LDA+U gives La<sub>2</sub>CCl<sub>2</sub> [#164] (remark: doubtful: the gap is so narrow that the bands may be inverted) a mean electron mass of 0.44 m_e.